compound & symmetry & theory & remark & enthalpy of formation [eV atom⁻¹] \\
\hline
Ca2H4Pd & I4/mmm & HSE & doubtful: it includes the strain energy of another functional's geometry & -0.63 \\